Calculated properties

alpha-FeSi<sub>2</sub>; r2SCAN+SOC; electronic density of states near the Fermi level (within about 0.2 eV): 0.390 states/eV per atom
CuZrMg<sub>2</sub> (P4/mmm); r²SCAN; electronic density of states near the Fermi level (within about 0.2 eV): 0.714 states/eV per atom; Fermi velocity averaged over the Fermi surface: 4.943 10⁵ m/s; Drude ħω_p (rms average over x, y and z): 5.530 eV; intraband plasma frequency ω<sub>p</sub> (E ∥ ab): 6.021 eV; c-axis unscreened plasma energy: 4.387 eV; direction-averaged ρλ: 9.380 10⁻¹⁶ Ω m²
ZrHfN (Pmn2<sub>1</sub>); LDA; electronic density of states near the Fermi level (within about 0.2 eV): 0.489 states/eV per atom
K<sub>2</sub>Rb<sub>3</sub>CsAs<sub>2</sub> (P3m1), under uniaxial strain of -1% in the [0001] direction; rev-vdW-DF2; electronic density of states near the Fermi level (within about 0.2 eV): 0.678 states/eV per atom
Z-phase CrTaN, under biaxial strain of +0.5% in the (100) plane; rev-vdW-DF2; electronic density of states near the Fermi level (within about 0.2 eV): 0.357 states/eV per atom; total energy per atom referenced to zero strain: 0.847 meV per atom; mean in-plane stress (negative in compression): 2.675 GPa
InZnScLu (I4/mmm), under biaxial strain of -1.5% in the (110) plane; r2SCAN+SOC; electronic density of states near the Fermi level (within about 0.2 eV): 0.619 states/eV per atom; total energy per atom referenced to zero strain: 2.587 meV per atom; mean in-plane stress (negative in compression): -1.345 GPa
MoCoAl2 (P4/mmm); LDA (remark: not the ground state; doubtful); electronic density of states near the Fermi level (within about 0.2 eV): 0.882 states/eV per atom; Fermi velocity averaged over the Fermi surface: 2.692 10⁵ m/s
SnN (P-62m); r2SCAN+SOC; electronic density of states near the Fermi level (within about 0.2 eV): 0.137 states/eV per atom
VW (Cmmm); HSE06; electronic density of states near the Fermi level (within about 0.2 eV): 0.703 states/eV per atom; Fermi velocity averaged over the Fermi surface: 6.056 10⁵ m/s
Nb3Ru (Fm-3m); r²SCAN; electronic density of states near the Fermi level (within about 0.2 eV): 0.571 states/eV per atom; Fermi velocity averaged over the Fermi surface: 5.349 10⁵ m/s; Drude ħω_p (rms average over x, y and z): 5.894 eV; direction-averaged ρλ: 9.686 10⁻¹⁶ Ω m²
In<sub>2</sub>Rh (Fm-3m); LAK; electronic density of states near the Fermi level (within about 0.2 eV): 0.519 states/eV per atom; Fermi velocity averaged over the Fermi surface: 8.602 10⁵ m/s
NiMnTaTi (F-43m), constrained to the TiTaMnIr lattice; PBEsol; electronic density of states near the Fermi level (within about 0.2 eV): 1.141 states/eV per atom; Fermi velocity averaged over the Fermi surface: 2.729 10⁵ m/s; highest spin magnetic moment among all atomic sites: 0.000 μB